Crystal, Case, Method, Remark, Result
nitrogen vacancy (V_N) in the vicinity of the Al₂O₃/Al₀.₂₅Ga₀.₇₅N(0001) interface, "1.5 Å into the Al0.25Ga0.75N from interface 1, the Ga face, (0001), of Al0.25Ga0.75N against Al2O3", r2SCAN meta-GGA, one site in one model; one charge is only metastable; the defect moves or rebonds away from this site; the same calculation in HSE06 missed its lab check, "Et − Ev (+1/0), Al₀.₂₅Ga₀.₇₅N 3.55 eV; Et − Ev (+1/-1), Al₀.₂₅Ga₀.₇₅N 3.16 eV"
"O vacancy near the SiO₂/Al₀.₂₅Ga₀.₇₅N interface, polar faces of Al₀.₂₅Ga₀.₇₅N", "1.0 Å into the amorphous SiO2 from interface 1, the metal face, (0001), of Al0.25Ga0.75N against SiO2, at a site bonded to 1 Al + 1 Si", HISS, one site in one model; a metastable level in HSE06; the same calculation in HSE06 missed its lab check, "Et − Ev (+1/0), Al₀.₂₅Ga₀.₇₅N 2.35 eV"
an Al vacancy near the interface of Si3N4 on the polar faces of Al0.25Ga0.75N, "3.2 Å into the Al0.25Ga0.75N from interface 1, the metal face, (0001), of Al0.25Ga0.75N against Si3N4, at a site bonded to 4 N", HISS, one site in one model; a nearby site is lower; a lower state of another sort isn't counted; the defect moves or rebonds away from this site; the same calculation in HSE06 missed its lab check, "Et − Ev (-2/-3), Al₀.₂₅Ga₀.₇₅N 2.78 eV"